DFT results

compound; symmetry; case; method; calculated band-gap energy [eV]
rhombohedral GaAlAs2; R3m; in the GaAlP2 lattice; DFT (PBEsol); 1.10